First-principles data

At the r2SCAN+rVV10 level, the reaction [C6H7N]* + MoO2Cl2 → [C6H7N]·MoO2Cl2 at a full inhibitor layer of aniline (bound by aniline → aniline*; 0.9 per nm²) on amorphous Al2O3 bearing 7.2 fluorine atoms per square nanometer (simulation cell cross-section 1.11 nm²) (remark: one patch of a glass that a learned potential made; the slab has a lower form) shows an atoms-in-molecules (AIM) charge of the reacting Al atom at the transition state of 2.59 e, an atoms-in-molecules (AIM) charge of the reacting N atom at the transition state of -1.27 e and an atoms-in-molecules (AIM) charge of the reacting Mo atom at the transition state of 2.48 e.
According to PBE0-D3(BJ)/SMD//B3LYP-D4, the reaction H2O2 + Hf(OH)3(OHf(OH)3) → Hf(OH)3(OOH) + Hf(OH)4 in aqueous solution (un-ionized molecules at 1 M in pure water, without explicit solvation) (remark: checked against only a few measurements) has a Gibbs free energy of reaction at 25 °C of 7.6 kJ/mol.
At the rev-vdW-DF2//r2SCAN+rVV10 level, the reaction [CH3S]* + MoCl5 → Cl* + [CH3S]MoCl4* at a full inhibitor layer of methanethiol (bound by MeSH → CH3S* + ½ H2; 6.2 per nm²), less one molecule per cell, on bare TiN(100) (1.78 nm² cell) (remark: not checked against measurements; in the adsorbed product the ligand only bridges to the surface) shows a reaction energy to the adsorbed products, relative to the separated reactants of -1.79 eV.
According to LAK on r2SCAN geometries, an In atom (neighbours O at 2.02, 2.08, 2.10, 2.27 and 2.35 Å; nearest metal In at 3.28 Å; 6.81 Å from the defect) at an O vacancy holding one H (charge 0; as H on metal; the missing O was bonded to 2 In and 1 Zn; nearest metals In at 1.8 Å, In at 2.0 Å, In at 2.6 Å, Ga at 3.2 Å and Ga at 3.3 Å) in amorphous InGaZnO4 (cooled at 270 K/ps) (remark: not checked against measurements; a learned potential made the glass; the isotropic part lacks core polarization; this form is never the stable one in HSE06) has an isotropic part of the ¹¹⁵In hyperfine tensor of 43.6 MHz, a smallest-magnitude principal value of the ¹¹⁵In hyperfine tensor of 42.0 MHz, an intermediate-magnitude principal value of the ¹¹⁵In hyperfine tensor of 42.2 MHz and a largest-magnitude principal value of the ¹¹⁵In hyperfine tensor of 46.6 MHz.
At the PBE0-D3(BJ)//ωB97X-D3(BJ) level, the electron-induced cleavage of a free AlH3(AsH3) molecule into neutral AlH3, the AsH3⁺ fragment ion and 2 outgoing electrons (remark: not checked against measurements) shows a thermochemical threshold Eth(0 K) of 10.23 eV.
At the ωB97M-V/SMD//B3LYP-D4 level, hydrolytic cleavage of the silicon–tin bond of the SiGeSn model compound SiH3-SnH3 by H2O in an aqueous medium (direct pathway with no adduct intermediate, in pure water, 3 extra water molecules treated explicitly) (remark: this method missed its lab check) shows an effective activation Gibbs energy at 25 °C (maximum rise above the lowest preceding minimum, reactants included) of 76.5 kJ/mol and a per-bond log10 TST rate (rate in s⁻¹) in water alone at T = 25 °C of -0.6.
At the B3LYP-D4/C-PCM with no outer waters level, aqueous-phase C6H7NO6²⁻ (singlet, protonated at amine N; ligand, in any protonation state: nitrilotriacetate) shows a nitrogen–hydrogen bond length for the most positive hydrogen of 1.037 Å and a zero-point vibrational energy (ZPVE) of 372.4 kJ/mol.
At the r2SCAN on r2SCAN+rVV10 geometries level, the reaction Si-O + HF → Si-F + H-O of one molecule with one Si-O bond in amorphous Si4O5N2 (at one 1.64 Å bond picked for a low transition state, with the attacked Si bonded to 3 O and 1 N, and the leaving O to 2 Si at an angle of 125° to the bond) (remark: not checked against measurements; a learned potential made the glass) shows an insertion energy of the intact molecule from the gas phase to a site beside the bond in the empty glass of -0.16 eV.
According to LAK on r2SCAN geometries, the P63mc phase of ZnO incorporating 1.2×10²¹ Al atoms per cm³ in place of 2.78% of its Zn atoms (periodically repeated neutral dopants, lattice constants fixed at the undoped r2SCAN values, no SOC) (remark: not checked against measurements) has a root-mean-square matrix element for electron scattering by dopants, multiplied by the cell volume, at wavevector transfer 0.60 Å⁻¹ and 1.05 eV from the band edge of 15 eV Å³.
At the RPBE//rev-vdW-DF2 level, CH3C(N)NH on the (0001) surface of cobalt (remark: the same calculation in rev-vdW-DF2 missed its lab check) shows an E_f [CH4(g)/NH3(g)/H2(g) reference] of 3.24 eV.
At the PBEsol ΔSCF on r2SCAN+rVV10 geometries level, an N atom (in C6H18HfN3; bonded to 2 C and Hf) of the adsorbed product of the step Hf(NMe2)4 → Hf(NMe2)3* + NMe2* on bare monoclinic HfO2(-111) (coverage 0.76 per nm²) (remark: not checked against measurements; the product may have lower forms) shows a N 1s binding energy shift relative to N bonded to 2 C and one Hf in gas-phase TDMAH of 0.02 eV.
At the rev-vdW-DF2 level, CO2 dissociation to CO + O on Rh(111) with 6.0 preadsorbed CO per nm² (cell cross-section 1.01 nm^2) (remark: this method missed its lab check on clean surfaces' barriers) shows an energy barrier for the surface reaction from the adsorbed initial state of 0.87 eV, a reverse Ea relative to isolated adsorbed products of 1.16 eV, a transition-state level on the energy profile, with the gas-phase reactant as zero of 0.56 eV and a difference in gas-referenced transition-state energy between the covered and clean surfaces (covered − clean) of 0.24 eV.
According to r2SCAN+rVV10, Al grown pseudomorphically on Nb(100) (1 ML) has a work function (WF) of 3.90 eV, a d_min(first layer–Nb_sub) of 2.73 Å, a Bader charge per atom in the first layer of -0.04 e and an abs(μ_spin) per atom (Hirshfeld, top layer) of 0.00 μB.
At the r2SCAN+rVV10 level, the reaction Ta(NMe2)5 → C10H29N5Ta* + H* (by C-H scission; Ta(NMe2)5 = pentakis(dimethylamido)tantalum) at a full inhibitor layer of acetylacetone (enol) (bound by Hacac → C5H7O2* + ½ H2; 2.5 per nm²) on clean Ru(0001) surface (simulation cell cross-section 1.57 nm²) (remark: not checked against measurements) shows a transition-state energy relative to the separated reactants of 0.20 eV, a transition-state energy relative to the adsorbed state of 1.27 eV and a shift of the transition-state energy by the inhibitor, inhibited less uninhibited surface, each at its best site of 2.34 eV.
At the ωB97M-V//ωB97X-D3(BJ) level, the gas-phase fragmentation of Ta(O)H2⁺ to H⁺ and neutral Ta(O)H (remark: not checked against measurements; a ground state's spin is unsure) shows a D(0 K) of 8.60 eV.
According to r2SCAN, the polar Pca2₁ phase of HfO2 with 3.12 cat.% Mg and compensating vacancies on 1.56% of O sites (single-domain (111) epitaxial film at +2% in-plane biaxial strain, single Hf31MgO63 SQS, 1 ∥ long axis, 3 ∥ polarization defined relative to the fluorite phase) (remark: not checked against measurements) has an elastic stiffness C44 of 80 GPa, an elastic stiffness C55 of 58 GPa and an elastic stiffness C66 of 104 GPa.